CsNaSb [I4/mmm]; r²SCAN; volume: 42.2 Å³ per atom
NiAgCu₂(100) slab [I4/mmm], 9.3 Å film; HSE; calculated band gap: 0.00 eV
CaCu₄Al₈ [C2/m], Hg-on-Al substitution (Hg_Al) (14-fold site), 1 in 16; LDA; density of states within about 0.4 eV of the Fermi level: 0.240 states/eV per atom
wolframite-type InVO₄(001) slab [P2/c], 4.9 Å film; r²SCAN; mean distance to the nearest neighbour: 1.768 Å; distance between the film's outermost nuclei: 4.650 Å; shortest distance between two atoms: 1.696 Å